Simulation summary

Formula; Case; Functional; Remark; Result
amorphous SiO2 with 4.1 OH per nm²; band of the antisymmetric deformation of CH3 bonded to C (3 modes per cell) at the reacting site before the step O-H* + (O)2Hf(NEtMe)2* → (O)3Hf(NEtMe)* + HNEtMe (earlier: Hf(NEtMe)4 binds at O-H and loses NEtMe as HNEtMe, then the grafted group loses NEtMe as HNEtMe to another O-H), 1.5 nm² cell; r²SCAN+rVV10; "such values missed their lab check in r2SCAN+rVV10; one small patch, and a learned potential made the glass"; "harmonic wavenumber of the band's lowest mode 1481 cm-1; harmonic wavenumber of the band's highest mode 1493 cm-1"
Ru(0001) (clean); band of the antisymmetric deformation of CH3 bonded to Al (2 modes per cell) at the reacting site after the step AlMe3 → AlMe2* + Me*, slab model with a cell area of 1.0 nm²; r²SCAN+rVV10; "such values missed their lab check in r2SCAN+rVV10; the product may have lower forms"; "harmonic wavenumber of the band's lowest mode 1428 cm-1; harmonic wavenumber of the band's highest mode 1439 cm-1"
2×1-reconstructed (100) face of silicon with one hydrogen atom chemisorbed on every dimer atom; band of the bend of SiH bonded to three Si (4 modes per cell) at the reacting site after the step Si-H* + Hf(NEt2)4 → Si-Hf(NEt2)3* + HNEt2, slab model with a cell area of 1.2 nm²; r²SCAN+rVV10; the product may have lower forms; "harmonic wavenumber of the band's lowest mode 619 cm-1; harmonic wavenumber of the band's highest mode 665 cm-1"
Ge(100)-(2×1), with one SH and one H on each dimer, and every SH on the same side of the row; band of the bend of GeH bonded to three Ge (8 modes per cell) at the reacting site after the step S-H* + HfCl4 → S-HfCl3* + HCl, 1.3 nm² cell; r²SCAN+rVV10; the product may have lower forms; "harmonic wavenumber of the band's lowest mode 528 cm-1; harmonic wavenumber of the band's highest mode 584 cm-1"
β-Si3N4(0001) with surface densities of 6.0 nm⁻² for NH2 and 6.0 nm⁻² for NH; band of the Si-N stretch of NH2 bonded to Si (3 modes per cell) at the reacting site before the step N-H* + Hf(OMe)4 → N-Hf(OMe)3* + MeOH, slab model with a cell area of 1.5 nm²; r²SCAN+rVV10; such values missed their lab check in r2SCAN+rVV10; "harmonic wavenumber of the band's lowest mode 825 cm-1; harmonic wavenumber of the band's highest mode 842 cm-1; harmonic wavenumber (as seen by a field normal to the surface) 842 cm-1; harmonic wavenumber (as seen by a field parallel to the surface) 833 cm-1"
Mo(110) (clean); "band of the C-H stretch of CH3 bonded to Mo and Si (the lower in wavenumber of 2 such; 2 modes per cell) at the reacting site after the step SiMe3(NMe2) → SiMe3* + NMe2*, slab model with a cell area of 1.1 nm²"; r²SCAN+rVV10; "such values missed their lab check in r2SCAN+rVV10; the product may have lower forms"; "harmonic wavenumber of the band's lowest mode 2603 cm-1; harmonic wavenumber of the band's highest mode 2608 cm-1"
hydroxylated alpha-Al2O3 (0001) carrying 15.3 × 10¹⁴ bridging OH/cm²; band of the O-H stretch of OH bonded to Hf (3 modes per cell) at the reacting site before the step O-H* + O-Hf(OH)3* → (O)2Hf(OH)2* + H2O (earlier: HfCl4 binds at O-H and loses Cl as HCl, then H2O replaces the grafted group's Cl with OH, releasing HCl (three times)), slab model with a cell area of 1.4 nm²; r²SCAN+rVV10; such values missed their lab check in r2SCAN+rVV10; "harmonic wavenumber of the band's lowest mode 3843 cm-1; harmonic wavenumber of the band's highest mode 3866 cm-1; harmonic wavenumber (as seen by a field normal to the surface) 3858 cm-1; harmonic wavenumber (as seen by a field parallel to the surface) 3849 cm-1"
H-passivated Si0.5Ge0.5(100)-2×1 surface with one H atom per dimer atom; "band of the rock of CH3 bonded to N (mixed with the rock of CH3 bonded to C; the higher in wavenumber of 2 such; 3 modes per cell) at the reacting site after the step Si-H* + Hf(NEtMe)4 → Si-Hf(NEtMe)3* + HNEtMe, slab model with a cell area of 1.2 nm²"; r²SCAN+rVV10; "one random arrangement of the alloy; the product may have lower forms"; "harmonic wavenumber of the band's lowest mode 1229 cm-1; harmonic wavenumber of the band's highest mode 1245 cm-1"